At the DFT-r2SCAN level, HgZnSe2 (R3m) shows a formation energy of -0.52 eV/atom.

At the r2SCAN+rVV10 level, monoclinic ZrFe2P12 (No. 15) shows a formation energy of -0.46 eV/atom.

At the r2SCAN+rVV10 level, orthorhombic Cu2HgSiSeS3 (No. 31) shows a formation energy of -0.45 eV/atom.

At the DFT-r2SCAN level, rhombohedral Zr3Pd4 (No. 148) shows a formation energy of -0.72 eV/atom.

According to r2SCAN+rVV10, tetragonal MgPd6Sn (No. 123) has a formation energy of -0.48 eV/atom.

According to DFT-r2SCAN, monoclinic Y6Te5S (No. 12) has a formation energy of -1.67 eV/atom.

According to r2SCAN+rVV10, rhombohedral RbNdS2 (No. 166) has a formation energy of -2.14 eV/atom.

At the r2SCAN+rVV10 level, monoclinic In7Sb24AsS48 (No. 8) shows a formation energy of -0.31 eV/atom.

At the r2SCAN+U+rVV10 level, orthorhombic scandium chromite (ScCrO3) (No. 62) shows a formation energy of -3.16 eV/atom.

According to DFT-r2SCAN, triclinic Pd4Ge (No. 2) has a formation energy of -0.34 eV/atom.

At the DFT-r2SCAN level, Na (Fm-3m) shows a formation energy of 0.00 eV/atom.

According to r2SCAN+U, CaV3O6 (P21/c) has a formation energy of -2.74 eV/atom.

At the r2SCAN+U level, monoclinic NbWO5 (No. 15) shows a formation energy of -2.53 eV/atom.

According to DFT-r2SCAN, orthorhombic ZrMnP (No. 62) has a formation energy of -1.10 eV/atom.

According to r2SCAN+rVV10, cubic antimony nitride (SbN) (No. 198) has a formation energy of 0.30 eV/atom.

At the DFT-r2SCAN level, tetragonal DyCr4Al8 (No. 139) shows a formation energy of -0.31 eV/atom.